Crystal	Symmetry	Case	Functional	Result
Zr3Ti2Si3	Pnma	-	r2SCAN meta-GGA	formation enthalpy -0.7 eV/atom
Mn2As2O7	C2/c	-	HSE06 hybrid DFT	calculated direct band gap 3.35 eV
Sc2ZrN2	P-3m1	-	r2SCAN+rVV10	theoretical density 4.86 g/cm^3; decomposition energy (negative if stable) 62 meV/atom; cohesive energy E_c 6.54 eV/atom; density of states at the Fermi level 0.30 per eV per atom
Er3CoI3(10-2)	P21/m	NM calculation	r2SCAN+rVV10	vacuum work function 3.6 eV